According to r2SCAN+rVV10, a neutral vacant indium site in rhombohedral Sc2In2AlN5 (space group No. 166) (simulation box of 40 atoms) (remark: doubtful: the moment doesn't fit the electron count, so bands are partly filled on this k-mesh) has a calculated widest gap near the Fermi level of 1.408 eV and a calculated gap between filled and empty levels of 0.000 eV.